Simulation summary

In substituting for Al (next to 3 Al and 5 Au) in Sr2Au5Al5 (space group Pmmm) (1 in 10) was studied in DFT (r2SCAN), where its unit-cell edge length a equals 4.368 Å, its b equals 5.618 Å, its cell parameter along the c axis equals 9.978 Å, its avg. dopant–NN distance (8 neighbors) equals 2.875 Å and its change in cell volume per atom equals 1.793 %.
Cd$_4$NaAs$_3$ (space group R$\bar{3}$m) was studied in hybrid DFT (HSE06), where its near-Fermi-level density of states (DOS, window half-width ≈ 0.4 eV) equals 0.041 states/eV per atom.